Computed values

- MoF$_5$ in C2/m: rev-vdW-DF2 (remark: has imaginary modes; open d shells are described poorly without a U) shortest F-F distance 2.600 Å, shortest F-Mo distance 1.826 Å